Computed values

gaseous SeH(OtBu), name: (tert-butoxo)hydridoselenium by binary-encounter-Bethe (BEB) theory on G0W0 levels//ωB97X-D3(BJ) (remark: not checked against measurements) → total electron-impact ionization cross section at 70 eV 17.9 Å², total electron-impact ionization cross section at 100 eV 17.4 Å², total electron-impact ionization cross section at 200 eV 13.7 Å², total electron-impact ionization cross section at 500 eV 7.95 Å², total electron-impact ionization cross section at 1000 eV 4.80 Å²
gaseous TeCl, name: tellurium monochloride by binary-encounter-Bethe (BEB) theory on G0W0 levels//ωB97X-D3(BJ) (remark: not checked against measurements) → total electron-impact ionization cross section at 70 eV 8.93 Å², total electron-impact ionization cross section at 100 eV 8.20 Å², total electron-impact ionization cross section at 200 eV 5.99 Å², total electron-impact ionization cross section at 500 eV 3.29 Å², total electron-impact ionization cross section at 1000 eV 1.94 Å²
gaseous SiBr3, name: tribromosilyl radical by binary-encounter-Bethe (BEB) theory on G0W0 levels//ωB97X-D3(BJ) (remark: not checked against measurements) → total electron-impact ionization cross section at 70 eV 15.8 Å², total electron-impact ionization cross section at 100 eV 14.6 Å², total electron-impact ionization cross section at 200 eV 10.8 Å², total electron-impact ionization cross section at 500 eV 5.96 Å², total electron-impact ionization cross section at 1000 eV 3.53 Å²
gaseous InMe(NCO), name: (isocyanato)(methyl)indium by binary-encounter-Bethe (BEB) theory on G0W0 levels//ωB97X-D3(BJ) (remark: not checked against measurements) → total electron-impact ionization cross section at 70 eV 12.4 Å², total electron-impact ionization cross section at 100 eV 12.3 Å², total electron-impact ionization cross section at 200 eV 10.2 Å², total electron-impact ionization cross section at 500 eV 6.30 Å², total electron-impact ionization cross section at 1000 eV 3.90 Å²
gaseous Zr(tBu)Cl3, name: (tert-butyl)trichlorozirconium by binary-encounter-Bethe (BEB) theory on G0W0 levels//ωB97X-D3(BJ) (remark: not checked against measurements) → total electron-impact ionization cross section at 70 eV 26.2 Å², total electron-impact ionization cross section at 100 eV 25.2 Å², total electron-impact ionization cross section at 200 eV 19.6 Å², total electron-impact ionization cross section at 500 eV 11.3 Å², total electron-impact ionization cross section at 1000 eV 6.81 Å²
gaseous AlH(SH), name: hydrido(sulfanyl)aluminium by binary-encounter-Bethe (BEB) theory on G0W0 levels//ωB97X-D3(BJ) (remark: not checked against measurements) → total electron-impact ionization cross section at 70 eV 8.30 Å², total electron-impact ionization cross section at 100 eV 7.54 Å², total electron-impact ionization cross section at 200 eV 5.43 Å², total electron-impact ionization cross section at 500 eV 2.95 Å², total electron-impact ionization cross section at 1000 eV 1.73 Å²
gaseous InH2(OEt), name: ethoxodihydridoindium by binary-encounter-Bethe (BEB) theory on G0W0 levels//ωB97X-D3(BJ) (remark: not checked against measurements) → total electron-impact ionization cross section at 70 eV 12.9 Å², total electron-impact ionization cross section at 100 eV 12.8 Å², total electron-impact ionization cross section at 200 eV 10.5 Å², total electron-impact ionization cross section at 500 eV 6.37 Å², total electron-impact ionization cross section at 1000 eV 3.93 Å²
gaseous Mo(O)MeCl, name: chloro(methyl)oxomolybdenum by binary-encounter-Bethe (BEB) theory on G0W0 levels//ωB97X-D3(BJ) (remark: not checked against measurements) → total electron-impact ionization cross section at 70 eV 13.1 Å², total electron-impact ionization cross section at 100 eV 12.8 Å², total electron-impact ionization cross section at 200 eV 10.3 Å², total electron-impact ionization cross section at 500 eV 6.09 Å², total electron-impact ionization cross section at 1000 eV 3.70 Å²